Computed values

Within GFN1-xTB (tight binding), cubic In4As3P (#215) (+2.4% (001) biaxial strain) is found to have a lowest optical phonon at the zone centre (negative if imaginary) of 22.80 cm⁻¹.